DFT results

Within r²SCAN, Lu(CH₃ON)₂(HCO₂)₃ (C2, #5) is found to have a 2p orbital population per N atom (occupied states) of 4.1, a normalized first moment of the occupied N 2p projected density of states about the VBM of -5.27 eV, a 1s orbital population per H atom (occupied states) of 0.7, a normalized first moment of the occupied H 1s projected density of states about the VBM of -6.07 eV, a 5d orbital population per Lu atom (occupied states) of 1.2 and a normalized first moment of the occupied Lu 5d projected density of states about the VBM of -4.13 eV.
TlCdBr₃ (Pnma, #62) was studied in r²SCAN+rVV10, where its 6s orbital population per Tl atom (occupied states) equals 2.0, its normalized first moment of the occupied Tl 6s projected density of states about the VBM equals -3.53 eV, its 6p orbital population per Tl atom (occupied states) equals 0.8, its 4d orbital population per Cd atom (occupied states) equals 10, its normalized first moment of the occupied Cd 4d projected density of states about the VBM equals -7.64 eV and its 4p orbital population per Br atom (occupied states) equals 5.5.